Formula, System, Theory, Remark, Result
isolated neutral K–Cd atom pair, "lowest state found, referenced to the free atoms", scalar-relativistic PBE0, not checked against measurements, interatomic potential at 3.25 Å 0.011 eV; interatomic potential at 3.5 Å -0.073 eV
low-density a-InGaZnO4 model with ρ = 5.53 g·cm⁻³, "In atom (bonded to 6 O; 2.85 Å from the defect) at an O vacancy holding two H (charge 0; as two H on metals; the missing O was bonded to 2 In, 1 Ga and 1 Zn; nearest metals Ga at 1.7 Å, Zn at 2.1 Å, In at 2.5 Å, In at 2.8 Å and Ga at 2.9 Å)", DFT-r2SCAN, "such values missed their lab check, which had only other elements; a learned potential made the glass", quadrupole coupling constant C_Q of ¹¹⁵In 151 MHz; EFG tensor asymmetry 0.75
rock salt GaN with Y on 4.17% of the cation sites, "stress-free, one quasi-random Ga46Y2N48 cell", r2SCAN+rVV10, -, average Bader charge of Ga 1.74 e; average Bader charge of Y 2.03 e; average Bader charge of N -1.76 e
bond scission in a free Zn(SiH3) molecule yielding Zn and SiH3, -, ωB97M-V//ωB97X-D3(BJ), not checked against measurements, bond cleavage energy at 0 K 0.62 eV
BiH⁻ + H dissociation channel of electron attachment to an isolated BiH2 molecule, -, r2SCAN-D4//ωB97X-D3(BJ), not checked against measurements, thermochemical reaction threshold ΔE(0 K) 0.92 eV
the transition state of the gas-phase oxidative addition MoI4 + NH3 → MoH(NH2)I4, singlet path, ωB97X-D3(BJ), -, imaginary frequency magnitude 1177 cm^-1; total Hirshfeld charge of the reactant 1 fragment -0.04 e
VN in the amorphous state, equal spin-up and spin-down densities imposed, PBEsol on rescaled r2SCAN cells, not checked against measurements; a learned potential made the glass, mass density 5.60 g/cc
"thermal ALD of Mo on Mo(110) from MoCl5, then NH3, then H2", "doses: 10 Pa for 2 s then 100 Pa for 10 s then 100 Pa for 10 s, with 5 s purges", a mean-field microkinetic model on optB88-vdW//rev-vdW-DF2 (worse than guessing on published processes), "this model missed its lab check; no growth of Mo, with solid MoCl2 favoured; that may be false, as this functional puts deposition too far uphill", net Mo atom uptake per ALD cycle at 100 °C 0.00 atoms/nm²; net Mo atom uptake per ALD cycle at 200 °C 0.00 atoms/nm²